Simulation summary

| crystal | space group | case | theory | remark | result |
|---|---|---|---|---|---|
| monoclinic HfO$_{2}$ | P2$_{1}$/c, monoclinic | La$_{Hf}$-La$_{Hf}$, charge -1, spin 1/2, about C1 symmetry, nucleus: La with 7 O at 2.24 to 2.44 Å, part of the defect, 4.36 Å from the atom with the most spin | HSE06 | this charge is never the stable one | net unpaired spin inside the atomic Voronoi polyhedron 0.002 electrons; p contribution to the site's PAW-sphere spin magnetisation 0.001 electrons |
| dried amorphous SiO2, with strained, exposed Si and 1.4 free OH per nm² | - | C atom (bonded to H, 2 C and Mo; one of 12 alike) of intact adsorbed Mo(C6H6)2, coverage 0.69 per nm² | PBEsol ΔSCF on r2SCAN+rVV10 geometries | not checked against measurements; one small patch, and a learned potential made the glass; the surface is metastable, as it has a lower form | core-level C 1s binding-energy shift (relative to C bonded to H, 2 C and Mo in gaseous Mo(C6H6)2) 1.11 eV |